Computed values

formula	system	functional	remark	binding energy against the free atom (positive if bound) [eV]
isolated Au adatom on clean Ta-terminated θ-TaN(0001)	before reaction with the surface	RPBE	the same calculation in r2SCAN+rVV10 missed its lab check	3.62
Ni_1 on monolayer MoS$_2$	before reaction with the surface	rev-vdW-DF2	the same calculation in r2SCAN+rVV10 missed its lab check; the program warned about an electronic state	3.42